First-principles data

PBE+D3(BJ) gives a neutral Nb-on-W antisite (site 1 of 2) in NbW2MoS8 in P3m1 (36-atom cell) (remark: doubtful) a density of states within about 0.4 eV of the Fermi level of 0.263 states/eV per atom.

PBE predicts that Zn substituting for Ga in Hf2GaSb3 in P-4m2 (1 in 4) has a density of states within about 0.4 eV of the Fermi level of 0.387 states/eV per atom.

r2SCAN gives rhombohedral CuInSn2O6 in R3, rhombohedral a density of states within about 0.4 eV of the Fermi level of 0.131 states/eV per atom.

revPBE gives hexagonal SrAg5 in P6/mmm, hexagonal a density of states within about 0.4 eV of the Fermi level of 0.396 states/eV per atom.

PBE+D3(BJ) gives ZrTi2SnTe8 in P2/m a density of states within about 0.4 eV of the Fermi level of 0.512 states/eV per atom.

MS2 gives hexagonal TiPdGe in P-62m, hexagonal a density of states within about 0.4 eV of the Fermi level of 0.596 states/eV per atom.

LDA gives a neutral Mg interstitial in Ba4Mg2In2Si3Ge in Fmm2 (24-atom cell) a density of states within about 0.4 eV of the Fermi level of 0.368 states/eV per atom.

PBE gives hexagonal ZrHfN2 in P-6m2, hexagonal a density of states within about 0.4 eV of the Fermi level of 0.262 states/eV per atom.

LDA gives Co7Cu3 in Amm2 a density of states within about 0.4 eV of the Fermi level of 1.015 states/eV per atom, a spin polarisation near the Fermi level of -48.39 % and a largest spin moment on one atom of 1.531 μB.

LDA predicts that MnP-type nickel monosilicide in Pnma, orthorhombic has a density of states within about 0.4 eV of the Fermi level of 0.270 states/eV per atom.

PBE predicts that TaVC2 in R-3m has a density of states within about 0.4 eV of the Fermi level of 0.420 states/eV per atom.

PBE gives In on the Al site (next to 1 Cu and 6 Pt) in rhombohedral Pt3CuAl4 in R3, rhombohedral (1 in 16) a density of states within about 0.4 eV of the Fermi level of 0.214 states/eV per atom.

PBEsol predicts that Zr on the W site (site 2 of 3) in trigonal W3MoB8 in P3m1, trigonal (8.33% Zr) (remark: doubtful: the average over energy may be far from the value at the Fermi level itself, and can even change the other way) has a density of states within about 0.4 eV of the Fermi level of 0.278 states/eV per atom.

r2SCAN gives orthorhombic ZrMoWN3 in Cmc21, orthorhombic a density of states within about 0.4 eV of the Fermi level of 0.276 states/eV per atom and an energy of mixing from ZrMo2N3 and ZrW2N3 in the Cmc21 structure of 0.021 meV/atom.

r2SCAN+rVV10 gives As on the Te site (site 3 of 5) in trigonal Ge2InSbTe5 in P3m1, trigonal (1 in 20) a density of states within about 0.4 eV of the Fermi level of 0.244 states/eV per atom.

AM05 predicts that lautite (CuAsS) has a density of states within about 0.4 eV of the Fermi level of 0.105 states/eV per atom.